Sc2SnO [P63/mmc, no. 194] by r2SCAN+rVV10 → ΔHf -1.89 eV atom⁻¹
La7HoAg8O16 (-211) surface [P-1, no. 2] by DFT-r2SCAN (remark: 4f levels left out) → ionization potential (IP) 4.87 eV
TlSnPS4 [Pna21, no. 33] by HSEsol → ΔHf -0.44 eV atom⁻¹
RbLaW2O8 [C2/m, no. 12] by DFT-r2SCAN → modulus of elasticity in shear 37 GPa, Young's modulus 98 GPa
YVO3 [Pnma, no. 62], bands: r2scan by DFT-r2SCAN → frontier d-electron bandwidth W 1.63 eV, maximum hopping amplitude t_max of the frontier d bands 0.194 eV, spread of the on-site energies of the frontier d orbitals 0.22 eV
Dy5Hg2Sn (001) surface [I4/mcm, no. 140] by DFT-r2SCAN → surface energy γ 1.08 J m-2
ReNi [Pm-3m] by DFT-r2SCAN → rms group velocity of electrons at the Fermi energy 4.05 10⁵ m/s, plasma frequency ωp along a 7.08 eV, ωp (E ∥ b) 7.08 eV, ħω_p,c 7.08 eV
TaZnAl (100) surface [Amm2, no. 38] by RPBE → O adsorption energy (RPBE) -1.42 eV, adsorption energy of CO calculated with the RPBE functional -1.54 eV, relative adsorption energy Ead(O) − Ead(CO) at the RPBE level 0.12 eV
Mg3Hg2Se5 [C2] by G0W0 with spin-orbit coupling → theoretical energy gap 2.33 eV
Zr6O2N [Pnnm, no. 58] by DFT-r2SCAN → bulk modulus K 168 GPa
Th8Pd30Zn2N [P4/mmm, no. 123], spin polarization neglected by DFT-r2SCAN → ΔHf -0.73 eV atom⁻¹
Ca3SbBO3 [P63/mmc], ion: Cu, by: interstitial, directions: 1 by a search for hops corrected in HSE06 (with a learned potential, which alone relaxed some or all structures) → copper interstitial migration energy along the most favorable pathway (HSE06) 0.33 eV
Cu7V6O19 [P-1, no. 2] by r2SCAN+U → magnetic moment 0.00 Bohr magnetons per atom
Hg2Mo2O7 [P-1, no. 2] by DFT-r2SCAN → density ρ 7.05 g/cm3, formation energy with respect to competing phases -7 meV per atom, atomisation energy per atom 4.55 eV atom⁻¹
LiZr2N3 [Cmcm, no. 63] by DFT-r2SCAN → modulus of elasticity in shear 56 GPa, Young's modulus 146 GPa
antifluorite Rb2Se [Fm-3m] by DFT-HSE06 → theoretical energy gap 2.66 eV